Calculated properties

Crystal; Space group; System; Method; Relaxation volume of O on the C site [Å3]
Sc4TaC4; C2/m; dilute O solute; r2SCAN; -2.6